First-principles data

* trigonal PtSe2(0001)/hexagonal AlN(0001)B, fit 3: r2SCAN+rVV10 (remark: this method failed a lab check: work of separation) work of separation 0.904 J/m²